Simulation summary

V3WMo4 [P4/mmm] by r2SCAN meta-GGA => interband ε2 averaged over 800–2500 nm 35
Ir2RhNi [#119] by r2SCAN meta-GGA => interband ε2 averaged over 800–2500 nm 85
Au3Al2 [Pnma] by r2SCAN meta-GGA => interband ε2 averaged over 800–2500 nm 50
Ru2Y3Si3 [#63] by r2SCAN meta-GGA => interband ε2 averaged over 800–2500 nm 26
AlNi6V [#123] by r2SCAN meta-GGA => interband ε2 averaged over 800–2500 nm 60
AuRh2Ta [#123] by r2SCAN meta-GGA => interband ε2 averaged over 800–2500 nm 28
AuNi2FeN [#123] by r2SCAN meta-GGA => interband ε2 averaged over 800–2500 nm 30
Zr3S [Cmcm] by r2SCAN meta-GGA => interband ε2 averaged over 800–2500 nm 41
MgLaSi [#12] by r2SCAN meta-GGA => interband ε2 averaged over 800–2500 nm 27
PtRh3La2 [#166] by r2SCAN meta-GGA => interband ε2 averaged over 800–2500 nm 45
Ga4AgRh5 [#123] by r2SCAN meta-GGA => interband ε2 averaged over 800–2500 nm 28
AgPd4Mg [#12] by r2SCAN meta-GGA => interband ε2 averaged over 800–2500 nm 32
Au3BaAs [#107] by r2SCAN meta-GGA => interband ε2 averaged over 800–2500 nm 16
ZnIr3 [#139] by r2SCAN meta-GGA => interband ε2 averaged over 800–2500 nm 56
AlTaNi2 [#194] by r2SCAN meta-GGA => interband ε2 averaged over 800–2500 nm 21
Ga2Cu2ZrY [#187] by r2SCAN meta-GGA => interband ε2 averaged over 800–2500 nm 32
Ca4Pt [I41/amd] by r2SCAN meta-GGA => interband ε2 averaged over 800–2500 nm 31
PtFe3 [#63] by r2SCAN meta-GGA => interband ε2 averaged over 800–2500 nm 40
Fe4LaB [#191] by r2SCAN meta-GGA => interband ε2 averaged over 800–2500 nm 37
Pt3Mg2Si5 [#36] by r2SCAN meta-GGA => interband ε2 averaged over 800–2500 nm 36
AlPt9La2 [#65] by r2SCAN meta-GGA => interband ε2 averaged over 800–2500 nm 45
TlSr4Sb3O [#140] by r2SCAN+rVV10 => interband ε2 averaged over 800–2500 nm 5.9
InCu2Bi2O4Te2 [#139] by r2SCAN+rVV10 => interband ε2 averaged over 800–2500 nm 3.8
Sn2Al3CuLa3 [#189] by r2SCAN meta-GGA => interband ε2 averaged over 800–2500 nm 26